{"compound": "monoclinic yttrium copper phosphide YCu3P2", "space_group": "C2/m, monoclinic", "system": "(001) slab, 19.0 Å thick", "method": "HSEsol", "remark": "doubtful: it includes the strain energy of another functional's geometry", "surface formation energy [J/m^2]": 1.09}
{"compound": "triclinic tin silicide SnSi5", "space_group": "P1, triclinic", "system": "point defect Ge_Si (site 8 of 10), 1 of 30 replaced", "method": "GGA-PBEsol", "substitution energy E_sub [eV]": 0.00}
{"compound": "Be2SnSiP4", "space_group": "I-4", "system": "(100) surface, 10.5 Å film", "method": "GGA-PBEsol", "surface formation energy [J/m^2]": 1.17}
{"compound": "trigonal SrSnP2O8", "space_group": "P-3, trigonal", "system": "point defect H_i^0, 36 atoms/cell", "method": "r²SCAN", "total spin magnetic moment of the cell [Bohr magnetons]": 1, "largest single-site spin moment (m_max) [Bohr magnetons]": 0.253}
{"compound": "Pd3In7", "space_group": "Im-3m", "system": "Au substituting for Pd, 1 in 12", "method": "r2SCAN+rVV10", "remark": "doubtful", "substitution energy E_sub [eV]": 0.74}
{"compound": "hexagonal intermetallic Ti2ZnAl3", "space_group": "P6_3/mmc, hexagonal", "system": "point defect Zn_Ti^0, 36-atom supercell, referenced to the pure elements", "method": "GGA-PBEsol", "formation enthalpy [eV]": 1.60}
{"compound": "Nb12AlSi5C6", "space_group": "P-62m", "method": "WC", "remark": "doubtful: the average over energy may be far from the value at the Fermi level itself, and can even change the other way", "near-Fermi-level density of states (DOS, window half-width ≈ 0.4 eV) [states/eV per atom]": 0.394}
{"compound": "tetragonal K5PdO2Br", "space_group": "P4/mmm, tetragonal", "system": "point defect Pd_Br^0, 36 atoms/cell", "method": "HSE", "computed maximum gap around the Fermi energy [eV]": 1.266, "computed ε(lowest unoccupied) − ε(highest occupied) [eV]": 0.000, "total spin magnetic moment of the cell [Bohr magnetons]": 1, "largest single-site spin moment (m_max) [Bohr magnetons]": 0.128}